DFT results

When In4AtBr3 [Cmmm] is calculated with hybrid DFT (HSE06), the calculated Eg is 1.3 eV.